| formula | space group | functional | result | experimental value |
|---|---|---|---|---|
| ZrCo3Ga2 | P-3m1 | DFT (r2SCAN) | average QTAIM atomic volume of Zr 12.5 Å³; average QTAIM atomic volume of Co 13.5 Å³; average QTAIM atomic volume of Ga 13.2 Å³ | - |
| BaAuIn | P-62m | DFT (r2SCAN) | electronic density of states N(EF) with SO coupling 0.62 per eV per atom | - |
| monoclinic C5H12ClN | P21/c, no. 14 | r2SCAN+rVV10 | EFG tensor eigenvalue Vzz for N -2.56 ×10²¹ V/m²; asymmetry parameter η of the N EFG tensor 0.35; size of the N NMR quadrupolar coupling CQ 1.27 MHz; frequency of the uppermost N NQR line 1.06 MHz; EFG tensor eigenvalue Vzz for Cl 4.18 ×10²¹ V/m²; asymmetry parameter η of the Cl EFG tensor 0.17 | - |
| tetragonal MgAgIn | I4mm, no. 107 | DFT (r2SCAN) | EFG tensor eigenvalue Vzz for In -10.6 ×10²¹ V/m²; asymmetry parameter η of the In EFG tensor 0.00; size of the In NMR quadrupolar coupling CQ 197 MHz; frequency of the uppermost In NQR line 32.9 MHz | - |
| LiCaP | Pnma | DFT (r2SCAN) | size of the Ca NMR quadrupolar coupling CQ 1.68 MHz; frequency of the uppermost Ca NQR line 0.359 MHz; EFG tensor eigenvalue Vzz for P 1.74 ×10²¹ V/m²; asymmetry parameter η of the P EFG tensor 0.04 | - |
| monoclinic ScZrCoGe2 | C2/m, no. 12 | DFT (r2SCAN) | average QTAIM atomic volume of Sc 10.9 Å³; average QTAIM atomic volume of Zr 16.6 Å³; average QTAIM atomic volume of Co 14.7 Å³; average QTAIM atomic volume of Ge 21.0 Å³ | - |
| ZnInGaO4 | R3m | GW (G0W0 from r2SCAN) | calculated E_gap 3.48 eV | ZnInGaO4 (phase not stated): band gap = 3.4 eV |
| trigonal GaSb4Te7 | P-3m1, no. 164 | r2SCAN+rVV10 | ε2 at 3 eV excluding the intraband (Drude) term 17; ε2 at 5 eV excluding the intraband (Drude) term 2.6 | - |
| Ca4Ag5Sn3 | Cm | DFT (r2SCAN) | average net Bader charge per Ca atom 1.40 e; average net Bader charge per Ag atom -0.70 e; average net Bader charge per Sn atom -0.70 e | - |
| rhombohedral Ta2MnFe3 | R-3m, no. 166 | DFT (r2SCAN) | average net Bader charge per Ta atom 0.85 e; average net Bader charge per Mn atom -0.25 e; average net Bader charge per Fe atom -0.48 e | - |
| monoclinic Ga2Al5 | C2/c, no. 15 | DFT (r2SCAN) | average net Bader charge per Ga atom -0.66 e; average net Bader charge per Al atom 0.27 e | - |
| triclinic KCuI2Br6 | P-1, no. 2 | r2SCAN+rVV10 shifted to the HSE06 gap | n(0) 3.07; high-frequency relative permittivity 9.42; index of refraction at 589 nm 1.86; long-wavelength birefringence 2.357; birefringence at a wavelength of 589 nm 1.415; direct absorption edge (α = 1 μm⁻¹) 0.70 eV | - |